DFT-PBEsol gives Ga5AlP4As2 in P3m1 (-2% uniaxial strain along [11-20]) a computed electronic band gap of 0.18 eV. hybrid DFT (HSE06) gives In₂GeS in No. 166 an incompressibility of 61 GPa. rVV10 predicts that CoTeI in No. 59 has an incompressibility of 33 GPa. DFT (r2SCAN) predicts that Be3Cd2Zn2S7 in R3m has a hole effective mass (harmonic mean over directions) of 0.770 m0. DFT (r2SCAN) predicts that Cd₂TiSe₂S₂ in No. 42 has a volume of 27.5 A^3/atom. DFT-PBEsol predicts that Fr₂PI₄Br in No. 107 has an incompressibility of 8 GPa. PBEsol+DMFT predicts that Ag2Ni5 in I4/mmm has a maximum PM-phase persistent d-shell moment of 0.354 Bohr magnetons, a maximum instantaneous local moment of a d shell of 1.038 Bohr magnetons and a mass enhancement factor of 2.440. hybrid DFT (HSE06) predicts that BaMnGa₂Ge in No. 123 (under biaxial strain of +2.4% in the (100) plane) has a volume of 21.4 A^3/atom.